r²SCAN gives K$_2$Zn$_3$O$_4$ (C2/c) an rms displacement of K along the a axis at 298 K of 0.128 Å, a root-mean-square displacement of potassium atoms along b at 298 K of 0.124 Å, a r.m.s. amplitude of thermal vibration of K along the c-axis at T = 298 K of 0.125 Å, an rms displacement of Zn along the a axis at 298 K of 0.094 Å, a root-mean-square displacement of zinc atoms along b at 298 K of 0.091 Å and a r.m.s. amplitude of thermal vibration of Zn along the c-axis at T = 298 K of 0.089 Å.
r²SCAN+U gives NaCo(SO₄)F·2H₂O (P2₁/m, no. 11) an rms displacement of Na along the a axis at 298 K of 0.123 Å, a root-mean-square displacement of sodium atoms along b at 298 K of 0.195 Å, a r.m.s. amplitude of thermal vibration of Na along the c-axis at T = 298 K of 0.129 Å, an rms displacement of Co along the a axis at 298 K of 0.098 Å, a root-mean-square displacement of cobalt atoms along b at 298 K of 0.088 Å and a r.m.s. amplitude of thermal vibration of Co along the c-axis at T = 298 K of 0.094 Å.
r²SCAN+U gives Mn$_2$HfWO$_8$ (Cmmm) an rms displacement of Mn along the a axis at 298 K of 0.058 Å, a root-mean-square displacement of manganese atoms along b at 298 K of 0.082 Å, a r.m.s. amplitude of thermal vibration of Mn along the c-axis at T = 298 K of 0.057 Å, an rms displacement of Hf along the a axis at 298 K of 0.058 Å, a root-mean-square displacement of hafnium atoms along b at 298 K of 0.106 Å and a r.m.s. amplitude of thermal vibration of Hf along the c-axis at T = 298 K of 0.053 Å.
r²SCAN predicts that NaErGeO4 (Pnma) has an rms displacement of Na along the a axis at 298 K of 0.119 Å, a root-mean-square displacement of sodium atoms along b at 298 K of 0.106 Å, a r.m.s. amplitude of thermal vibration of Na along the c-axis at T = 298 K of 0.099 Å, an rms displacement of Er along the a axis at 298 K of 0.065 Å, a root-mean-square displacement of erbium atoms along b at 298 K of 0.069 Å and a r.m.s. amplitude of thermal vibration of Er along the c-axis at T = 298 K of 0.069 Å.
r²SCAN+rVV10 gives SiSeS (Cmmm) an rms displacement of S along the a axis at 298 K of 0.141 Å, a root-mean-square displacement of sulfur atoms along b at 298 K of 0.147 Å and a r.m.s. amplitude of thermal vibration of S along the c-axis at T = 298 K of 0.139 Å.
r²SCAN predicts that Cs4IrO4 (C2/m) has an rms displacement of Cs along the a axis at 298 K of 0.143 Å, a root-mean-square displacement of cesium atoms along b at 298 K of 0.139 Å, a r.m.s. amplitude of thermal vibration of Cs along the c-axis at T = 298 K of 0.141 Å, an rms displacement of Ir along the a axis at 298 K of 0.107 Å, a root-mean-square displacement of iridium atoms along b at 298 K of 0.098 Å and a r.m.s. amplitude of thermal vibration of Ir along the c-axis at T = 298 K of 0.111 Å.
r²SCAN gives Ba3Bi2RuO9 (P-1) an rms displacement of Ba along the a axis at 298 K of 0.099 Å, a root-mean-square displacement of barium atoms along b at 298 K of 0.100 Å, a r.m.s. amplitude of thermal vibration of Ba along the c-axis at T = 298 K of 0.099 Å, an rms displacement of Bi along the a axis at 298 K of 0.074 Å, a root-mean-square displacement of bismuth atoms along b at 298 K of 0.075 Å and a r.m.s. amplitude of thermal vibration of Bi along the c-axis at T = 298 K of 0.075 Å.
r²SCAN predicts that CaMn$_4$Al$_8$ (I4/mmm) has a r.m.s. amplitude of thermal vibration of Ca along the c-axis at T = 298 K of 0.089 Å, a u$_{rms}$ of Ca perpendicular to c at 298 K of 0.080 Å, a r.m.s. amplitude of thermal vibration of Mn along the c-axis at T = 298 K of 0.068 Å, a u$_{rms}$ of Mn perpendicular to c at 298 K of 0.072 Å, a r.m.s. amplitude of thermal vibration of Al along the c-axis at T = 298 K of 0.088 Å and a u$_{rms}$ of Al perpendicular to c at 298 K of 0.080 Å.
r²SCAN+rVV10 gives TlHoTe$_2$ (R$\bar{3}$m) a r.m.s. amplitude of thermal vibration of Tl along the c-axis at T = 298 K of 0.145 Å, a u$_{rms}$ of Tl perpendicular to c at 298 K of 0.153 Å, a r.m.s. amplitude of thermal vibration of Ho along the c-axis at T = 298 K of 0.111 Å, a u$_{rms}$ of Ho perpendicular to c at 298 K of 0.094 Å, a r.m.s. amplitude of thermal vibration of Te along the c-axis at T = 298 K of 0.105 Å and a u$_{rms}$ of Te perpendicular to c at 298 K of 0.099 Å.
r²SCAN gives CdSiAsP (Cc) an rms displacement of Cd along the a axis at 298 K of 0.112 Å, a root-mean-square displacement of cadmium atoms along b at 298 K of 0.113 Å, a r.m.s. amplitude of thermal vibration of Cd along the c-axis at T = 298 K of 0.120 Å, an rms displacement of Si along the a axis at 298 K of 0.086 Å, a root-mean-square displacement of silicon atoms along b at 298 K of 0.086 Å and a r.m.s. amplitude of thermal vibration of Si along the c-axis at T = 298 K of 0.085 Å.
r²SCAN+rVV10 predicts that Ba$_2$GeSb$_4$S$_{10}$ (P4$_2$/mbc) has a r.m.s. amplitude of thermal vibration of Ba along the c-axis at T = 298 K of 0.120 Å, a u$_{rms}$ of Ba perpendicular to c at 298 K of 0.127 Å, a r.m.s. amplitude of thermal vibration of Ge along the c-axis at T = 298 K of 0.096 Å, a u$_{rms}$ of Ge perpendicular to c at 298 K of 0.111 Å, a r.m.s. amplitude of thermal vibration of Sb along the c-axis at T = 298 K of 0.131 Å and a u$_{rms}$ of Sb perpendicular to c at 298 K of 0.119 Å.
r²SCAN+rVV10 predicts that Cs$_2$CuBr$_4$ (Pnma) has an rms displacement of Cs along the a axis at 298 K of 0.178 Å, a root-mean-square displacement of cesium atoms along b at 298 K of 0.232 Å, a r.m.s. amplitude of thermal vibration of Cs along the c-axis at T = 298 K of 0.184 Å, an rms displacement of Cu along the a axis at 298 K of 0.161 Å, a root-mean-square displacement of copper atoms along b at 298 K of 0.163 Å and a r.m.s. amplitude of thermal vibration of Cu along the c-axis at T = 298 K of 0.166 Å.
r²SCAN gives Bi$_2$(SeO$_3$)$_2$(SeO$_4$) (C2/c) an rms displacement of O along the a axis at 298 K of 0.163 Å, a root-mean-square displacement of oxygen atoms along b at 298 K of 0.162 Å and a r.m.s. amplitude of thermal vibration of O along the c-axis at T = 298 K of 0.145 Å.
r²SCAN predicts that CuMnHfS$_4$ (Imma) has an rms displacement of Cu along the a axis at 298 K of 0.108 Å, a root-mean-square displacement of copper atoms along b at 298 K of 0.106 Å, a r.m.s. amplitude of thermal vibration of Cu along the c-axis at T = 298 K of 0.106 Å, an rms displacement of Mn along the a axis at 298 K of 0.086 Å, a root-mean-square displacement of manganese atoms along b at 298 K of 0.088 Å and a r.m.s. amplitude of thermal vibration of Mn along the c-axis at T = 298 K of 0.111 Å.
r²SCAN gives La$_3$(BO$_3$)S$_3$ (P$\bar{1}$) an rms displacement of O along the a axis at 298 K of 0.097 Å, a root-mean-square displacement of oxygen atoms along b at 298 K of 0.108 Å, a r.m.s. amplitude of thermal vibration of O along the c-axis at T = 298 K of 0.098 Å, an rms displacement of S along the a axis at 298 K of 0.092 Å, a root-mean-square displacement of sulfur atoms along b at 298 K of 0.089 Å and a r.m.s. amplitude of thermal vibration of S along the c-axis at T = 298 K of 0.088 Å.
r²SCAN gives Sc$_2$RuAl$_3$ (P6$_3$/mmc) a r.m.s. amplitude of thermal vibration of Sc along the c-axis at T = 298 K of 0.074 Å, a u$_{rms}$ of Sc perpendicular to c at 298 K of 0.085 Å, a r.m.s. amplitude of thermal vibration of Ru along the c-axis at T = 298 K of 0.053 Å, a u$_{rms}$ of Ru perpendicular to c at 298 K of 0.082 Å, a r.m.s. amplitude of thermal vibration of Al along the c-axis at T = 298 K of 0.076 Å and a u$_{rms}$ of Al perpendicular to c at 298 K of 0.073 Å.